At the PET-OMat-S (machine-learned potential) level, BeP4PbSnZn in No. 82 shows a K0 of 65 GPa.
At the MACE-MPA-0 (machine-learned potential) level, SSe4Sn2Te3Ti2 in No. 1 shows a K0 of 8 GPa.
According to PET-OMat-S (machine-learned potential), CoNbPtSi2 in No. 119 has a K0 of 192 GPa.
According to DFT-LDA, CuNaS in No. 187 has a K0 of 60 GPa.
According to DFT (PBEsol), As2CdP2Sr4Zn in No. 6 has a K0 of 38 GPa.
At the MACE-MPA-0+D3(BJ) (machine-learned potential) level, ZrSe2I2 in C2/m shows a K0 of 24 GPa.
At the DFT (PBEsol) level, GeSi3C3Sn in Amm2 shows a K0 of 142 GPa.
According to MACE-MPA-0 (machine-learned potential), LiCa2Mg3Au6 in Cmmm has a K0 of 59 GPa.